Compound & Symmetry & Case & Theory & Shear elastic modulus [GPa] & Elastic modulus [GPa] & measured \\
\hline
NaMnO2 & R-3 & - & r2SCAN+U & 68.1 & 168 & - \\
ZnPt$_5$P & P4/mmm & - & DFT (r2SCAN) & 80 & 215 & - \\
AlBa$_2$SbO$_6$ & Fm$\bar{3}$m & - & DFT (PBE) & 89 & 222 & - \\
LaOS & Cmce & - & r2SCAN+rVV10 & 44 & 115 & - \\
BeCN2 & I-42d & - & DFT (r2SCAN) & 55 & 143 & - \\
Al$_3$Er$_2$C$_4$ & P6$_3$/mmc & - & DFT (r2SCAN) & 120.7 & 291 & - \\
NiTiAs & F$\bar{4}$3m & - & DFT (r2SCAN) & 61 & 163 & - \\
LuAuAl & P-62m & - & DFT (r2SCAN) & 49 & 128 & - \\
AlTiCu$_2$ & Fm$\bar{3}$m & - & DFT (PBE) & 57 & 151 & - \\
Ni$_2$B$_6$O$_{11}$ & P3$_1$21 & - & r2SCAN+U & 149.8 & 367 & - \\
Mo4PtB4 & P2221 & - & DFT (PBE) & 148 & 379 & - \\
SnNiHf & P6$_3$mc & non-spin-polarized & DFT (r2SCAN) & 75 & 188 & SnNiHf (half-Heusler, F-43m): shear modulus = 65.9 GPa (isotropic polycrystal, printed as c44, RUS), Young's modulus = 161.1 GPa (polycrystal, hot-pressed, RUS) \\
Pr$_4$CoIr$_3$O$_{14}$ & R$\bar{3}$m & - & r2SCAN+U & 73 & 192 & - \\
MgNiSi & Cmcm & no spin & DFT (r2SCAN) & 80 & 200 & - \\
Mo$_4$LaCN$_4$ & P4/mmm & non-spin-polarized & DFT (r2SCAN) & 160 & 391 & - \\
ThSiS & I4/mmm & - & DFT (r2SCAN) & 67.5 & 168 & - \\
Pa$_4$CoY$_2$O$_{14}$ & C2/m & - & r2SCAN+U & 72.9 & 195 & - \\
UTeO6 & R-3 & - & DFT (r2SCAN) & 59 & 120 & - \\
Tl2HgGeTe4 & I-42m & - & r2SCAN+rVV10 & 13 & 33 & - \\
cubic Laves phase Ni$_2$Ce & - & - & DFT (PBE) & 41.4 & 111 & - \\
ReO(PO4) & P-1 & - & DFT (r2SCAN) & 40 & 103 & - \\
NaNH2 & I-4 & - & DFT (r2SCAN) & 4 & 11 & - \\
Tl$_2$C$_6$S & R$\bar{3}$m & - & r2SCAN+rVV10 & 40 & 100 & - \\
EuAl2Ge2 & P-3m1 & - & DFT (r2SCAN) & 43.7 & 107 & - \\